Calculated properties

| Formula | Symmetry | Functional | Shortest distance between two atoms [Å] |
|---|---|---|---|
| BiSe4Tl5 | C2/m, No. 12 | PBEsol | 2.913 |
| NbPd2Pt4 | C2/m, No. 12 | r²SCAN | 2.732 |
| HfS4Ti | P21, No. 4 | HSE06 | 2.317 |
| gadolinium digermanate | C2/m, No. 12 | PBEsol | 1.754 |
| Hf2Se3 | P21/m, No. 11 | r²SCAN | 2.637 |
| Rb2SrSn2Se4 | C2/m | HSE06 | 2.628 |
| wolframite-type indium orthovanadate | P2/c, No. 13 | r²SCAN | 1.743 |
| Ag3BiCd2O6 | C2/m, No. 12 | r²SCAN | 2.072 |
| Ag2Na2Se4Th | C2/m, No. 12 | HSE06 | 2.642 |
| Al2CFe2La2 | C2/m, No. 12 | r²SCAN | 1.766 |
| V8Mo4Cr | C2/m | r²SCAN | 2.525 |
| MoTa | C2/m, No. 12 | r²SCAN | 2.741 |
| La2Ni | C2/m, No. 12 | PBEsol | 2.535 |
| RhS4Ti2 | C2/m, No. 12 | r²SCAN | 2.412 |
| AuCuSr2 | P21/m, No. 11 | r²SCAN | 2.665 |
| Ag2In3 | C2/m, No. 12 | r²SCAN | 2.921 |
| Mo2Rh2Pt5 | C2/m | r²SCAN | 2.704 |
| BeMgSe2 | Cm, No. 8 | HSE06 | 2.225 |
| Ag2Ca3Ge4 | C2/m, No. 12 | PBEsol | 2.528 |
| Al2CoSi2 | C2/m, No. 12 | r²SCAN | 2.274 |
| CaPSe3 | P21/c, No. 14 | PBEsol | 2.192 |
| As2Ga5PSb2 | Cm, No. 8 | r²SCAN | 2.376 |
| beta-NOTa | - | HSE06 | 2.008 |
| InAl2B2As5 | Cm | HSE06 | 2.092 |